crystal	space group	case	theory	theoretical band gap [eV]
SnHf3O8	P3m1	+1.6% biaxial strain in the (0001) plane	DFT-PBEsol	3.92